Relaxed structures from a DFT study of Sb on Al's site at the Sb core of the 90° Shockley partial in AlSb (F-43m)

They can include metastable forms and reference structures, such as a clean host or a free molecule. Learned potentials proposed many of the starting structures, and made any amorphous part.

The defect in the dipole's cell (Al287Sb289, charge -2), relaxed in r2SCAN:
576
Lattice="21.3824 -21.4636 0.0156 23.9224 21.4636 -0.0279 0 0 17.4789" pbc="T T T"
Sb 22.259 -18.337 0.044
Al 24.756 -17.435 0.037
Sb 24.644 -14.758 0.021
Sb 17.072 -14.744 0.025
Al 19.601 -13.852 0.028
Al 27.13 -13.819 0.009
Sb 11.962 -11.184 0.032
Sb 19.565 -11.169 0.019
Al 14.497 -10.263 0.005
Al 22.092 -10.278 0.013
Sb 22.126 -7.598 0.009
Al 32.127 -6.767 -0.001
Al 9.372 -6.671 0.027
Al 17.093 -6.689 0.007
Al 24.651 -6.698 -0.001
Sb 39.447 -4.077 0.013
Sb 9.28 -3.991 0.033
Sb 17.224 -4.012 0
Al 4.179 -3.126 0.038
Al 19.79 -3.122 0.002
Sb 20.166 -0.461 -0.001
Sb 41.594 -0.462 0.026
Sb 8.317 3.119 -0.006
Sb 23.033 3.131 -0.006
Sb 38.595 3.052 -0.003
Sb 15.645 3.263 -0.006
Al 33.31 3.931 0.012
Al 25.576 4.034 -0.011
Al 41.098 4.037 0.01
Al 18.135 4.091 -0.002
Sb 33.334 6.641 0.007
Sb 18.207 6.746 -0.005
Sb 25.694 6.712 -0.004
Al 20.707 7.631 -0.005
Al 28.235 7.591 -0.002
Al 35.882 7.562 0.011
Sb 20.723 10.299 0
Sb 28.269 10.275 0.002
Al 15.725 11.124 0.004
Al 23.232 11.187 -0.002
Al 30.803 11.17 0.008
Sb 15.696 13.776 0.029
Sb 23.189 13.859 0.001
Sb 30.773 13.857 0.003
Al 18.17 14.724 0
Al 25.7 14.757 0.005
Sb 25.587 17.433 0.009
Al 20.529 18.326 0.011
Al 34.689 -3.324 0.112
Sb 3.815 -0.456 0.131
Al 8.668 0.429 0.076
Al 39.023 0.358 0.071
Al 1.273 0.457 0.08
Al 15.098 0.677 0.322
Sb 35.221 -0.728 0.496
Al 12.738 0.664 1.411
Sb 13.324 -3.892 2.028
Al 13.262 -6.597 2.126
Sb 31.283 -0.503 2.078
Sb 37.565 -0.48 2.144
Al 26.496 0.457 2.112
Sb 11.949 3.173 2.063
Al 37.131 3.835 2.112
Al 14.394 4.152 2.149
Al 9.483 7.635 2.121
Sb 18.486 -18.295 2.225
Al 21.009 -17.418 2.227
Sb 20.883 -14.743 2.21
Sb 28.374 -14.725 2.176
Al 15.754 -13.89 2.207
Al 23.395 -13.853 2.203
Sb 15.749 -11.185 2.199
Sb 23.348 -11.178 2.194
Sb 30.831 -11.179 2.162
Al 33.35 -10.354 2.171
Al 18.291 -10.278 2.205
Al 25.857 -10.274 2.19
Al 10.698 -10.236 2.216
Sb 33.334 -7.711 2.17
Sb 18.331 -7.588 2.207
Sb 25.88 -7.603 2.183
Sb 10.71 -7.521 2.208
Al 35.834 -6.865 2.25
Al 20.875 -6.699 2.195
Al 28.393 -6.718 2.17
Sb 5.499 -4.001 2.228
Sb 21.011 -4.017 2.198
Sb 28.489 -4.045 2.164
Al 31.005 -3.178 2.167
Al 15.97 -3.065 2.164
Al 23.559 -3.109 2.178
Al 38.186 -3.091 2.151
Sb 23.922 -0.442 2.166
Al 19.043 0.45 2.216
Al 42.82 0.515 2.151
Sb 34.504 3.005 2.238
Sb 4.623 3.114 2.201
Sb 19.303 3.125 2.185
Sb 26.846 3.124 2.161
Al 21.813 4.037 2.185
Al 29.434 3.976 2.164
Al 7.08 4.078 2.152
Sb 37.143 6.581 2.197
Sb 21.928 6.715 2.184
Sb 29.514 6.673 2.173
Sb 14.46 6.792 2.178
Al 16.971 7.614 2.183
Al 24.448 7.613 2.184
Al 32.067 7.561 2.201
Sb 16.977 10.267 2.19
Sb 24.485 10.293 2.188
Sb 32.094 10.27 2.192
Al 19.468 11.18 2.188
Al 27.009 11.187 2.188
Sb 19.42 13.847 2.191
Sb 26.981 13.87 2.192
Al 21.919 14.737 2.187
Al 29.507 14.778 2.196
Sb 21.802 17.408 2.185
Al 24.288 18.326 2.192
Sb 23.949 21.004 2.217
Sb 35.81 -4.231 2.317
Al 8.025 -3.045 2.259
Sb 16.551 -0.446 2.257
Al 5.126 0.459 2.286
Sb 7.724 -0.37 2.431
Al 33.782 0.395 2.391
Sb 12.778 -0.405 3.942
Sb 14.507 -7.519 4.348
Sb 32.098 -4.236 4.338
Sb 39.433 -4.032 4.344
Al 12.168 -3.001 4.273
Sb 27.62 -0.454 4.34
Al 30.164 0.405 4.305
Sb 15.561 3.114 4.313
Al 10.748 4.119 4.274
Sb 10.73 6.773 4.292
Sb 22.272 -18.334 4.408
Al 24.77 -17.434 4.401
Sb 24.638 -14.761 4.389
Sb 17.092 -14.705 4.394
Al 27.137 -13.863 4.376
Al 19.625 -13.836 4.394
Sb 11.963 -11.189 4.393
Sb 19.576 -11.161 4.385
Sb 27.081 -11.196 4.371
Al 22.101 -10.275 4.378
Al 29.585 -10.319 4.352
Al 14.488 -10.23 4.375
Sb 29.574 -7.666 4.356
Sb 22.132 -7.6 4.373
Al 32.092 -6.869 4.351
Al 17.071 -6.656 4.39
Al 24.652 -6.695 4.365
Al 9.455 -6.548 4.4
Sb 17.169 -3.967 4.397
Sb 24.778 -4.022 4.359
Sb 9.488 -3.815 4.407
Al 4.15 -3.136 4.402
Al 19.76 -3.103 4.379
Al 27.303 -3.121 4.35
Sb 3.786 -0.463 4.403
Sb 41.787 -0.521 4.375
Sb 20.151 -0.442 4.449
Al 15.278 0.427 4.414
Al 1.256 0.458 4.414
Al 22.71 0.459 4.382
Sb 23.05 3.128 4.363
Sb 30.674 3.068 4.374
Sb 8.254 3.254 4.369
Sb 38.55 3.252 4.353
Al 33.287 3.936 4.433
Al 18.062 4.014 4.362
Al 25.595 4.027 4.353
Al 41.137 4.091 4.383
Sb 33.324 6.642 4.407
Sb 18.175 6.689 4.368
Sb 25.712 6.711 4.359
Al 13.225 7.644 4.358
Al 20.678 7.602 4.369
Al 28.254 7.601 4.359
Al 35.875 7.558 4.376
Sb 13.215 10.288 4.358
Sb 20.706 10.278 4.374
Sb 28.298 10.295 4.365
Al 15.733 11.119 4.381
Al 23.216 11.175 4.373
Al 30.835 11.213 4.374
Sb 15.71 13.762 4.407
Sb 23.173 13.851 4.38
Sb 30.843 13.921 4.372
Al 25.685 14.743 4.375
Al 18.167 14.752 4.371
Sb 25.566 17.418 4.377
Al 20.55 18.249 4.396
Al 34.547 -3.305 4.473
Al 8.841 0.666 4.711
Sb 34.091 -0.682 4.801
Sb 39.71 0.991 5.631
Al 11.198 0.656 5.793
Sb 31.459 -0.659 6.376
Sb 11.925 3.17 6.441
Sb 30.829 -11.192 6.534
Al 28.376 -6.742 6.542
Sb 28.453 -4.077 6.54
Sb 21.021 -4.024 6.55
Sb 13.314 -3.89 6.546
Al 30.977 -3.28 6.527
Al 23.565 -3.116 6.547
Al 26.455 0.469 6.539
Sb 26.831 3.134 6.546
Al 14.417 4.044 6.511
Al 21.801 4.018 6.543
Al 29.405 4.007 6.544
Sb 14.446 6.711 6.527
Sb 21.925 6.7 6.547
Al 9.487 7.618 6.493
Al 24.447 7.598 6.545
Sb 18.526 -18.313 6.593
Al 21.033 -17.409 6.597
Sb 20.882 -14.736 6.585
Sb 28.369 -14.724 6.577
Al 23.395 -13.854 6.577
Al 15.806 -13.828 6.587
Sb 23.341 -11.179 6.567
Sb 15.774 -11.141 6.56
Al 18.313 -10.263 6.57
Al 25.849 -10.282 6.553
Al 33.34 -10.338 6.556
Al 10.699 -10.244 6.58
Sb 33.315 -7.698 6.559
Sb 18.349 -7.583 6.559
Sb 25.863 -7.614 6.552
Sb 10.709 -7.529 6.58
Al 35.819 -6.854 6.594
Al 20.889 -6.699 6.558
Al 13.258 -6.598 6.554
Sb 35.769 -4.216 6.631
Sb 5.474 -4.035 6.574
Al 38.211 -3.268 6.576
Al 7.986 -3.069 6.572
Al 15.927 -3.033 6.605
Sb 23.927 -0.452 6.556
Al 4.908 0.446 6.627
Al 18.832 0.455 6.62
Al 42.886 0.466 6.624
Sb 4.611 3.122 6.579
Sb 19.277 3.113 6.55
Sb 34.74 3.141 6.606
Al 7.079 4.081 6.581
Al 37.28 4.061 6.617
Sb 29.503 6.695 6.552
Sb 37.194 6.739 6.58
Al 16.949 7.592 6.552
Al 32.056 7.576 6.584
Sb 16.967 10.253 6.569
Sb 24.482 10.277 6.552
Sb 32.09 10.28 6.566
Al 19.456 11.185 6.554
Al 27.007 11.169 6.551
Sb 26.972 13.85 6.554
Sb 19.41 13.86 6.563
Al 21.916 14.743 6.573
Al 29.495 14.752 6.552
Sb 21.81 17.416 6.596
Al 24.308 18.325 6.574
Sb 24.043 21.003 6.617
Sb 7.394 -0.447 6.665
Al 35.348 0.538 6.738
Sb 37.736 -0.621 6.759
Sb 16.221 -0.362 6.773
Sb 11.159 -0.432 8.305
Al 11.798 -3.031 8.635
Al 30.328 0.395 8.612
Al 10.759 4.104 8.638
Al 27.125 -13.83 8.75
Sb 27.077 -11.173 8.742
Al 29.587 -10.314 8.72
Sb 29.576 -7.662 8.727
Sb 14.539 -7.565 8.718
Sb 22.122 -7.601 8.75
Al 32.084 -6.834 8.746
Al 17.093 -6.688 8.748
Al 24.646 -6.7 8.741
Sb 32.12 -4.201 8.734
Sb 17.224 -4.011 8.739
Sb 24.774 -4.022 8.737
Al 19.79 -3.123 8.74
Al 27.301 -3.11 8.724
Sb 34.204 -0.672 8.73
Sb 20.164 -0.462 8.735
Sb 27.716 -0.452 8.681
Al 22.692 0.462 8.72
Sb 8.316 3.118 8.735
Sb 23.034 3.129 8.732
Sb 30.701 3.071 8.701
Sb 15.644 3.264 8.732
Al 25.578 4.031 8.73
Al 18.135 4.088 8.737
Sb 18.208 6.743 8.738
Sb 25.696 6.709 8.736
Sb 10.721 6.756 8.677
Al 13.228 7.606 8.71
Al 20.706 7.632 8.731
Al 28.237 7.589 8.74
Sb 13.217 10.255 8.713
Sb 20.723 10.301 8.735
Sb 28.271 10.274 8.743
Al 23.233 11.185 8.739
Sb 23.193 13.857 8.75
Sb 30.775 13.855 8.746
Al 25.704 14.751 8.745
Sb 22.272 -18.339 8.79
Al 24.763 -17.437 8.781
Sb 17.072 -14.765 8.768
Sb 24.64 -14.762 8.763
Al 19.597 -13.857 8.771
Sb 11.957 -11.17 8.776
Sb 19.563 -11.173 8.76
Al 14.497 -10.259 8.751
Al 22.09 -10.28 8.753
Al 9.373 -6.671 8.768
Sb 39.433 -4.057 8.805
Sb 9.281 -3.991 8.773
Al 34.584 -3.268 8.805
Al 4.187 -3.128 8.778
Sb 41.526 -0.446 8.764
Al 8.67 0.429 8.817
Al 1.31 0.459 8.841
Sb 38.583 3.042 8.766
Al 33.315 3.9 8.791
Al 41.104 4.007 8.751
Sb 33.335 6.622 8.759
Al 35.869 7.582 8.77
Al 15.718 11.139 8.75
Al 30.805 11.167 8.754
Sb 15.68 13.795 8.778
Al 18.157 14.738 8.758
Sb 25.597 17.424 8.753
Al 20.518 18.346 8.76
Sb 3.841 -0.457 8.876
Al 38.887 0.325 8.991
Al 15.099 0.677 9.06
Al 12.739 0.665 10.149
Sb 13.324 -3.891 10.768
Sb 11.949 3.174 10.803
Sb 28.375 -14.727 10.917
Al 23.388 -13.858 10.943
Sb 15.754 -11.186 10.939
Sb 23.343 -11.183 10.935
Sb 30.833 -11.181 10.902
Al 33.355 -10.359 10.915
Al 18.291 -10.278 10.946
Al 25.851 -10.279 10.931
Sb 33.337 -7.721 10.911
Sb 18.33 -7.588 10.948
Sb 25.872 -7.608 10.925
Al 20.873 -6.701 10.936
Al 28.385 -6.724 10.912
Al 13.261 -6.596 10.867
Sb 28.484 -4.052 10.905
Sb 21.005 -4.02 10.939
Al 30.996 -3.169 10.896
Al 15.969 -3.065 10.904
Al 23.55 -3.111 10.919
Sb 31.354 -0.504 10.874
Sb 23.887 -0.443 10.915
Al 26.448 0.46 10.858
Al 42.799 0.46 10.925
Sb 4.624 3.113 10.949
Sb 19.302 3.122 10.923
Sb 26.841 3.124 10.906
Al 37.206 3.877 10.945
Al 21.811 4.036 10.921
Al 29.433 3.979 10.902
Al 7.081 4.077 10.895
Al 14.394 4.153 10.889
Sb 37.146 6.607 10.935
Sb 21.928 6.714 10.919
Sb 29.512 6.675 10.917
Sb 14.459 6.794 10.918
Al 9.485 7.633 10.862
Al 16.97 7.617 10.922
Al 24.447 7.613 10.921
Sb 16.975 10.272 10.928
Sb 24.486 10.291 10.927
Sb 32.096 10.26 10.937
Al 19.469 11.178 10.924
Al 27.009 11.188 10.927
Sb 19.423 13.843 10.93
Sb 26.983 13.87 10.935
Al 21.915 14.752 10.927
Al 29.509 14.779 10.936
Sb 21.798 17.423 10.929
Al 24.289 18.327 10.927
Sb 23.947 21 10.937
Sb 18.493 -18.33 10.961
Al 21.001 -17.426 10.965
Sb 20.877 -14.75 10.951
Al 15.759 -13.893 10.952
Al 10.694 -10.232 10.963
Sb 10.708 -7.518 10.951
Al 35.808 -6.78 10.974
Sb 35.775 -4.126 11.016
Sb 5.502 -4.001 10.971
Al 38.198 -3.062 10.987
Al 8.027 -3.045 11
Sb 16.55 -0.447 10.995
Al 19.042 0.448 10.954
Al 5.136 0.459 11.036
Sb 34.583 2.975 10.992
Al 32.072 7.545 10.951
Sb 37.525 -0.489 11.107
Al 33.996 0.324 11.146
Sb 7.732 -0.37 11.175
Sb 12.777 -0.404 12.681
Al 12.167 -3 13.013
Al 30.098 0.425 12.989
Al 39.079 0.419 13.019
Al 10.75 4.12 13.015
Sb 10.732 6.774 13.034
Al 24.758 -17.437 13.145
Sb 17.082 -14.751 13.131
Sb 24.634 -14.765 13.129
Al 19.605 -13.856 13.133
Al 27.133 -13.867 13.116
Sb 11.961 -11.192 13.135
Sb 19.569 -11.176 13.125
Sb 27.079 -11.201 13.11
Al 22.093 -10.285 13.12
Al 29.583 -10.327 13.091
Al 14.487 -10.235 13.113
Sb 29.572 -7.676 13.094
Sb 22.127 -7.608 13.115
Sb 14.505 -7.522 13.087
Al 32.093 -6.889 13.091
Al 17.068 -6.658 13.13
Al 24.646 -6.702 13.107
Al 9.454 -6.546 13.142
Sb 32.087 -4.261 13.06
Sb 39.464 -4.067 13.118
Sb 17.165 -3.969 13.138
Sb 24.769 -4.028 13.1
Sb 9.487 -3.814 13.15
Al 4.146 -3.133 13.141
Al 19.755 -3.105 13.121
Al 27.293 -3.131 13.084
Sb 3.777 -0.462 13.142
Sb 27.579 -0.461 13.073
Sb 41.63 -0.455 13.119
Al 1.241 0.453 13.142
Al 22.689 0.463 13.129
Sb 15.561 3.114 13.053
Sb 23.043 3.131 13.103
Sb 30.675 3.067 13.108
Sb 38.6 3.091 13.115
Sb 8.257 3.255 13.112
Al 18.062 4.013 13.1
Al 25.586 4.033 13.088
Al 41.11 4.031 13.11
Sb 18.175 6.688 13.104
Sb 25.708 6.716 13.099
Al 13.226 7.645 13.101
Al 20.679 7.598 13.105
Al 28.249 7.608 13.095
Al 35.876 7.553 13.118
Sb 13.217 10.288 13.103
Sb 20.708 10.272 13.108
Sb 28.296 10.3 13.106
Al 15.727 11.142 13.11
Al 23.215 11.178 13.11
Al 30.834 11.215 13.112
Sb 15.698 13.791 13.117
Sb 23.173 13.853 13.114
Sb 30.843 13.923 13.112
Al 18.173 14.736 13.114
Al 25.683 14.749 13.114
Sb 25.562 17.424 13.117
Al 20.545 18.335 13.117
Sb 22.259 -18.338 13.151
Al 34.526 -3.324 13.236
Sb 20.137 -0.443 13.194
Al 15.277 0.427 13.154
Al 33.319 3.876 13.174
Sb 33.334 6.602 13.151
Al 8.841 0.666 13.457
Sb 34.099 -0.697 13.694
Al 11.199 0.656 14.536
Sb 31.442 -0.663 15.006
Al 30.976 -3.283 15.233
Sb 11.927 3.169 15.181
Al 9.49 7.623 15.234
Sb 18.473 -18.33 15.335
Al 20.988 -17.434 15.335
Sb 20.87 -14.755 15.323
Sb 28.371 -14.72 15.316
Al 23.384 -13.865 15.316
Al 15.798 -13.845 15.31
Sb 15.771 -11.154 15.295
Sb 23.338 -11.188 15.307
Sb 30.836 -11.183 15.275
Al 18.308 -10.27 15.306
Al 25.847 -10.287 15.293
Al 33.346 -10.325 15.3
Al 10.699 -10.246 15.319
Sb 33.337 -7.68 15.3
Sb 18.346 -7.589 15.298
Sb 25.865 -7.618 15.292
Sb 10.709 -7.531 15.321
Al 35.846 -6.841 15.33
Al 20.885 -6.702 15.298
Al 28.381 -6.749 15.281
Al 13.257 -6.599 15.293
Sb 28.455 -4.085 15.272
Sb 5.47 -4.032 15.314
Sb 21.018 -4.027 15.29
Sb 13.313 -3.891 15.286
Al 38.233 -3.157 15.298
Al 7.983 -3.066 15.313
Al 23.561 -3.117 15.287
Al 15.925 -3.034 15.346
Sb 23.914 -0.451 15.298
Sb 38.015 -0.476 15.257
Al 26.436 0.478 15.267
Al 42.809 0.464 15.318
Sb 4.609 3.124 15.318
Sb 19.275 3.114 15.291
Sb 26.823 3.14 15.28
Al 14.419 4.043 15.252
Al 21.798 4.021 15.284
Al 29.394 4.02 15.26
Al 37.298 4 15.303
Al 7.078 4.084 15.321
Sb 14.447 6.709 15.268
Sb 21.923 6.701 15.288
Sb 29.5 6.705 15.286
Sb 37.197 6.691 15.304
Al 16.949 7.594 15.285
Al 24.444 7.601 15.284
Al 32.058 7.576 15.305
Sb 16.966 10.256 15.293
Sb 24.48 10.28 15.29
Sb 32.09 10.28 15.299
Al 19.463 11.168 15.292
Al 27.004 11.173 15.291
Sb 19.421 13.836 15.296
Sb 26.968 13.854 15.294
Al 21.914 14.753 15.3
Al 29.492 14.756 15.29
Sb 21.802 17.426 15.307
Al 24.292 18.337 15.308
Sb 23.984 21.017 15.33
Sb 35.82 -4.202 15.364
Sb 7.387 -0.446 15.407
Al 4.898 0.447 15.366
Al 18.827 0.456 15.365
Sb 34.758 3.059 15.369
Sb 16.218 -0.362 15.514
Al 35.533 0.464 15.592
Sb 11.158 -0.433 17.046
Al 30.344 0.434 17.288
Al 11.797 -3.032 17.374
Sb 27.745 -0.454 17.377
Sb 30.698 3.098 17.417
Al 10.76 4.105 17.377
Sb 10.722 6.757 17.417
Al 13.228 7.607 17.449
Sb 27.092 -11.157 17.48
Al 29.604 -10.287 17.459
Sb 14.538 -7.568 17.455
Sb 29.615 -7.625 17.467
Sb 32.169 -4.104 17.46
Sb 24.78 -4.019 17.473
Al 27.312 -3.115 17.454
Al 22.694 0.464 17.467
Sb 13.219 10.256 17.454
